Calculated properties

compound & space group & case & method & remark & result \\
\hline
Sc5IrPt4 & P4/mmm & neutral Pt vacancy (14-fold site), 40-atom cell & r2SCAN+D3(BJ) & - & density of states within about 0.4 eV of the Fermi energy 0.586 states/eV per atom \\
Ni$_{2}$Fe$_{3}$(001) slab & #53 & 11.3 Å film & HSE06 & doubtful: it includes the strain energy of another functional's geometry & surface energy σ 1.76 J/m² \\
MgCu2-type Ni$_{2}$Yb & - & - & SCAN+rVV10 & - & density of states within about 0.4 eV of the Fermi energy 0.736 states/eV per atom \\
A15 PdV$_{3}$ & - & Pd-site Cd (Cd$_{\mathrm{Pd}}$), 1 in 8 & r2SCAN-L & - & density of states within about 0.4 eV of the Fermi energy 1.318 states/eV per atom \\
ordered PtSe$_{1.4}$Te$_{0.6}$ & #8 & atomically thin sheet, 1 layer & r²SCAN & doubtful: it includes the strain energy of another functional's geometry & E$_{form}$ -0.41 eV per atom \\
MgGaAlO4 & C2/m & neutral O vacancy (next to 3 Ga and 2 Mg), 42-atom cell & HISS & - & calculated width of the largest electronic gap close to E$_{F}$ 4.848 eV; calculated E$_{gap}$ (HOMO-LUMO) 4.848 eV \\
diplatinum silicide (Pt$_{2}$Si) & #157 & - & MS-B86bl & - & density of states within about 0.4 eV of the Fermi energy 0.191 states/eV per atom \\
Al$_{3}$Ru$_{2}$ & #139 & - & r2SCAN+rVV10 & - & density of states within about 0.2 eV of the Fermi energy 0.241 states/eV per atom \\